[GGA-PBEsol] monoclinic ZrTi3Co2Ge2 (zirconium titanium cobalt germanide) (Pm): ΔE_f = -0.6 eV atom⁻¹
[HSE12] tetragonal TaNb14Mo intermetallic (P4/mmm), neutral vacant niobium site (site 1 of 5), periodic cell with 32 atoms: electronic density of states near the Fermi level (within about 0.4 eV) = 0.919 states/eV per atom
[HSE] BaIn3Bi, (100) film, about 7 Å thick, with Al for the outermost In: electron work function = 3.4 eV
[HSE] Cu3AgO4 (Pmmm) (remark: doubtful: it includes the strain energy of another functional's geometry): ΔE_f = -0.2 eV atom⁻¹
[r²SCAN] 8H-zinc sulphide (P63mc), titanium-on-zinc substitution (site 4 of 4), site fraction 1/24: cell spin magnetic moment = 2 μB, maximum local spin moment = 1.489 μB
[optB88-vdW] rhombohedral HfPt2S6 (hafnium platinum sulfide) (R-3), sheet, layer count 3: electron affinity χ = 4.8 eV
[r2SCAN+D3(BJ)] TiMo3Se7Te (P1), Bi substituting for Se (site 3 of 7), 1 in 14: electronic density of states near the Fermi level (within about 0.4 eV) = 0.501 states/eV per atom
[r²SCAN] tetragonal Mg2NbPd3 intermetallic (P4/mmm), (110)-oriented surface, d_slab = 4.1 Å: mean nearest-neighbor separation = 2.686 Å, slab thickness between the outermost nuclei = 2.463 Å, min. internuclear distance = 2.650 Å